When In2SrAs2 (P63/mmc) is calculated with r²SCAN, the formation energy is -0.8 eV per atom.